First-principles data

1. MnAl (P4/mmm), (101) surface plane, 12.8 Å thick film: HSE density of states within about 0.2 eV of the Fermi level 0.382 states/eV per atom, spin polarisation near the Fermi level -31.98 %, largest spin moment on one atom 3.900 μB
2. LaTi$_{2}$Ga$_{4}$ (I4/mmm): mBEEF density of states within about 0.2 eV of the Fermi level 0.818 states/eV per atom